bixbyite In$_2$O$_3$, point defect $\mathrm{Na_{In}}$, charge -1, spin 1/2, on the In site with 6 O at a mean 2.18 Å, about C1 symmetry, nucleus: In with 6 O at 2.13 to 2.25 Å, 2.22 Å from the atom with the most spin | DD-PBE0 on HSE06 geometries (remark: this charge is never the stable one) | ¹¹⁵In nuclear quadrupole coupling constant: 189 MHz | spin density integrated over the atom's Voronoi cell: -0.007 electrons
InGaZnO4 (space group P2/m), Zn on In's site, Ga and Zn ordered in rows, charge 0, spin 1/2, on the In site with 6 O at a mean 2.19 Å, about C2h symmetry, nucleus: In with 6 O at 2.16 to 2.23 Å, 2.18 Å from the atom with the most spin, mean of 4 alike | PBEsol on HSE06 geometries | ¹¹⁵In nuclear quadrupole coupling constant: 134 MHz | spin density integrated over the atom's Voronoi cell: -0.001 electrons